Calculated properties

crystal	symmetry	method	remark	result
iron aluminum chloride (FeAl2Cl8)	C2/m, monoclinic	r²SCAN+U+rVV10	-	mean spins with what they induce (Fe) 4 μB
Ho2Fe2Si2C	C2/m, monoclinic	DFT (r2SCAN)	With all its spins parallel, the crystal lies 32 meV per spin above this order in r2SCAN, which is far less than in the model. So its spins don't follow the model, and none of these values can be relied on	mean spins with what they induce (Fe) 1.29 μB
MnGa2Se3S	P1, triclinic	DFT (r2SCAN)	-	mean spins with what they induce (Mn) 5 μB
HfTi4In3 intermetallic	P4/mmm, tetragonal	DFT (r2SCAN)	With all its spins parallel, the crystal lies 5.6 meV per spin above this order in r2SCAN, which is far less than in the model. So its spins don't follow the model, and none of these values can be relied on	mean spins with what they induce (Ti) 0.84 μB